Computed values

platinum(111) (Fm-3m) deposited on cadmium selenide (11-20) (P6_3mc), coincidence cell 4; r2SCAN+rVV10; shortest interfacial contact distance 2.39 angstrom; interface dipole barrier 1.28 eV
zirconium tritelluride (001) (P2_1/m) deposited on magnesium oxide (100) (Fm-3m); r2SCAN+rVV10; shortest interfacial contact distance 3.31 angstrom; interface dipole barrier -0.0846 eV
Fm-3m Cu(111) on Pnma BaSi2O5(100); r2SCAN+rVV10; shortest interfacial contact distance 2.35 angstrom; interface dipole barrier 2.35 eV
niobium nitride (10-11) (P-6m2) deposited on CaMg2As2(0001) (P-3m1); r2SCAN+rVV10; shortest interfacial contact distance 2.32 angstrom; interface dipole barrier 1.41 eV
gold(111) (Fm-3m) deposited on Bi2Se3O10(110) (C2/c); r2SCAN+rVV10; shortest interfacial contact distance 2.34 angstrom; interface dipole barrier 0.226 eV
calcium(111) (Fm-3m) deposited on hafnium silicate (100) (I4_1/amd); r2SCAN+rVV10; shortest interfacial contact distance 2.34 angstrom; interface dipole barrier -0.405 eV
zirconium(0001) (P6_3/mmc) deposited on calcium sulfide (100) (Fm-3m); r2SCAN+rVV10; shortest interfacial contact distance 2.66 angstrom; interface dipole barrier 1.83 eV
CuAl(11-2) (C2/m) deposited on germanium dioxide (110) (P4_2/mnm); r2SCAN+rVV10; shortest interfacial contact distance 1.79 angstrom; interface dipole barrier -1.70 eV
Zr3O(0001) (R-3c) deposited on GST124(0001) (R-3m); r2SCAN+rVV10; shortest interfacial contact distance 2.76 angstrom; interface dipole barrier 0.0718 eV
TbHg(110) (Pm-3m) deposited on Ge4As2Te7(0001) (R-3m); r2SCAN+rVV10; shortest interfacial contact distance 2.96 angstrom; interface dipole barrier -0.567 eV
Ir3Si(001) (I4/mcm) deposited on yttrium dititanate (100) (Fd-3m); r2SCAN+rVV10; shortest interfacial contact distance 1.67 angstrom; interface dipole barrier 0.638 eV
silver(100) (Fm-3m) deposited on lanthanum oxyselenide (0001) (P-3m1), coincidence cell 3; r2SCAN+rVV10; shortest interfacial contact distance 2.37 angstrom; interface dipole barrier 1.10 eV
SrSn2As2(0001) (R-3m) deposited on antimony telluride (0001) (R-3m); r2SCAN+rVV10; shortest interfacial contact distance 3.44 angstrom; interface dipole barrier -0.481 eV
aluminum(111) (Fm-3m) deposited on MgMoN2(0001) (P6_3/mmc); r2SCAN+rVV10; shortest interfacial contact distance 2.96 angstrom; interface dipole barrier 0.804 eV
ZrRh3(110) (Pm-3m) deposited on strontium zirconate (010) (Pnma); r2SCAN+rVV10; shortest interfacial contact distance 2.08 angstrom; interface dipole barrier 1.07 eV
LaRh2(100) (Fd-3m) deposited on magnesium telluride (11-20) (P6_3mc); r2SCAN+rVV10; shortest interfacial contact distance 2.57 angstrom; interface dipole barrier -0.724 eV
Fm-3m TaN(100) on R-3m RbHoS2(10-14); r2SCAN+rVV10; shortest interfacial contact distance 2.31 angstrom; interface dipole barrier 0.539 eV
silver(111) (Fm-3m) deposited on lithium phosphide (0001) (P6_3/mmc), coincidence cell 2; r2SCAN+rVV10; shortest interfacial contact distance 2.53 angstrom; interface dipole barrier 2.19 eV
gold(111) (Fm-3m) deposited on indium monoselenide (0001) (P6_3/mmc); r2SCAN+rVV10; shortest interfacial contact distance 2.73 angstrom; interface dipole barrier 0.692 eV
iron(110) (Im-3m) deposited on tellurium(10-10) (P3_121); r2SCAN+rVV10; shortest interfacial contact distance 2.49 angstrom; interface dipole barrier 0.314 eV
MgRh2O4(100) (Fd-3m) deposited on barium indate (100) (Ima2); r2SCAN+rVV10; shortest interfacial contact distance 1.90 angstrom; interface dipole barrier 0.750 eV
aluminum(110) (Fm-3m) deposited on Ag3PSe4(010) (Pmn2_1); r2SCAN+rVV10; shortest interfacial contact distance 2.37 angstrom; interface dipole barrier -0.871 eV
titanium(0001) (P6_3/mmc) deposited on silica(100) (I-42d), coincidence cell 2; r2SCAN+rVV10; shortest interfacial contact distance 2.01 angstrom
tungsten(110) (Im-3m) deposited on molybdenum disulfide (0001) (P6_3/mmc); r2SCAN+rVV10; shortest interfacial contact distance 2.38 angstrom; interface dipole barrier -0.0950 eV
vanadium nitride (100) (Fm-3m) deposited on Mg2PN3(100) (Cmc2_1); r2SCAN+rVV10; shortest interfacial contact distance 2.32 angstrom; interface dipole barrier 1.35 eV
tantalum disilicide (10-10) (P6_422) deposited on boron arsenate (100) (I-4); r2SCAN+rVV10; shortest interfacial contact distance 1.66 angstrom; interface dipole barrier -3.03 eV
platinum manganese (110) (P4/mmm) deposited on zinc sulfide (10-10) (P6_3mc) [4H polytype]; r2SCAN+rVV10; shortest interfacial contact distance 2.48 angstrom; interface dipole barrier -0.437 eV
NbRu(101) (P4/mmm) deposited on boron arsenide (100) (F-43m); r2SCAN+rVV10; shortest interfacial contact distance 2.09 angstrom
nickel monoaluminide (110) (Pm-3m) deposited on gallium arsenate (01-12) (P3_121); r2SCAN+rVV10; shortest interfacial contact distance 1.82 angstrom
vanadium phosphide (10-10) (P6_3/mmc) deposited on boron arsenide (100) (F-43m), coincidence cell 2; r2SCAN+rVV10; shortest interfacial contact distance 1.95 angstrom; interface dipole barrier -0.490 eV
Cmcm ZrGe2(010) on Fm-3m Cu(100); r2SCAN+rVV10; shortest interfacial contact distance 2.38 angstrom
gold(III) oxide (110) (Fdd2) deposited on gallium arsenide (100) (F-43m), coincidence cell 2; r2SCAN+rVV10; shortest interfacial contact distance 1.81 angstrom; interface dipole barrier 1.58 eV